{"compound": "bare Si(100), with buckled dimers (p(2×2))", "system": "F atom (in C4F6, which has no bond to the surface; bonded to C; F-C 1.30 Å; one of 2 alike) of reacted octafluorocyclobutane (split into C4F6 (with no bond to the surface) and 2 × F (on Si)), coverage 0.85 per nm²", "method": "HSE06 ΔSCF on r²SCAN+rVV10 geometries", "remark": "not checked against measurements; other products may be lower; less sure, as electrons probably drifted into a level that the hole pulls down", "F 1s XPS chemical shift referenced to the F atom bonded to C in the free C4F8 molecule [eV]": -0.80}
{"compound": "(0001) face of AlN with three quarters of its outermost aluminum atoms bound to NH2 and the remainder to NH3", "system": "F atom (in CHF2; bonded to C; accepting 2 H bonds from N; one of 2 alike) of reacted CF2 (turned into CHF2 (with H from the slab, on N)), adsorbate coverage of 1.00 per nm²", "method": "r²SCAN ΔSCF on r²SCAN+rVV10 geometries", "remark": "not checked against measurements; the slab has an unscreened polarization field; other products may be lower", "F 1s XPS chemical shift referenced to the F atom bonded to C in the free CF2 molecule [eV]": -5.14, "initial-state contribution to the F 1s core-level shift relative to F bonded to C in gas-phase CF2 [eV]": -3.09, "screening term in ΔEB(F 1s) relative to C-bound F in CF2(g) [eV]": -2.05}